First-principles data

VASP (PBEsol with hybrid band edges) predicts that SnSe, doped with 10^16.3 cm⁻³ Na, grown at 550 °C with anion share 1 (remark: in holes, at the solubility limit) has a log10 of the doping limit in cm⁻³ of 20.16.
VASP (PBEsol with hybrid band edges) predicts that GaSe:Cd ([Cd] = 10^17.5 cm⁻³, growth temperature 700 °C, anion share 1) (remark: in holes, at the solubility limit) has a log10 of the doping limit in cm⁻³ of 16.30.
HSE (25% exact exchange in Si, 33% in Ge) defect energies with mass action predicts that Si, doped with 10^19.8 cm⁻³ B, grown at 1000 °C (remark: in holes, at the solubility limit) has a log10 of the doping limit in cm⁻³ of 19.27.
VASP (PBEsol with hybrid band edges) gives WSe2, doped with 10^20.55 cm⁻³ Nb, grown at 900 °C with anion share 0.5 (remark: in holes, at the solubility limit) a log10 of the doping limit in cm⁻³ of 20.69.
VASP (PBEsol) predicts that ZnTe:As ([As] = 10^18.3 cm⁻³, growth temperature 700 °C, anion share 0) (remark: in holes, at the solubility limit) has a log10 of the doping limit in cm⁻³ of 20.19.
HSE (33% exact exchange) defect energies in mass action gives sodium-doped SnS with a dopant concentration of 10^18 cm⁻³, annealed at 275 °C after growth at 685 °C, an anion share of 1 and a hydrogen partial pressure of 10^−2.5 bar (remark: hydrogen from H2 or its compound with the anion, whichever gives it the lower chemical potential; in holes, at the solubility limit) a log10 of the doping limit in cm⁻³ of 20.20.
VASP (PBEsol) gives beryllium-doped GaAs with a dopant concentration of 10^17.3 cm⁻³, annealed at 725 °C after growth at 900 °C, an anion share of 0.5 and a hydrogen partial pressure of 10^−1 bar (remark: in holes, at the solubility limit) a log10 of the doping limit in cm⁻³ of 20.77.
VASP (PBEsol) gives WS₂:Nb ([Nb] = 10^20.7 cm⁻³, growth temperature 1100 °C, anion share 0.7) (remark: in holes, at the solubility limit) a log10 of the doping limit in cm⁻³ of 20.87.
Our DFT code (r2SCAN) predicts that the 4H polytype of SiC containing 10^18.4 Al atoms/cm³ and 10^17.2 Sn atoms/cm³ as dopants after growth at 1650 °C in a 10^−1 bar hydrogen ambient with anion share 1 (remark: hydrogen from H2 or its compound with the anion, whichever gives it the lower chemical potential; in holes, at the solubility limit) has a log10 of the doping limit in cm⁻³ of 19.62.
VASP (PBEsol) predicts that zinc-doped GaSb with a dopant concentration of 10^20 cm⁻³, annealed at 400 °C after growth at 700 °C, an anion share of 0.75 and a hydrogen partial pressure of 10^−1 bar (remark: in holes, at the solubility limit) has a log10 of the doping limit in cm⁻³ of 20.75.
Our DFT code (r2SCAN) gives beryllium-doped CuGaSe₂ with a dopant concentration of 10^16 cm⁻³, grown at 880 °C with anion and copper shares of 0.62 and 1 respectively (remark: in holes, at the solubility limit) a log10 of the doping limit in cm⁻³ of 21.01.
VASP (PBEsol with hybrid band edges) predicts that Ge, doped with 10^20.01 cm⁻³ Ga, grown at 750 °C (remark: in holes, at the solubility limit) has a log10 of the doping limit in cm⁻³ of 20.54.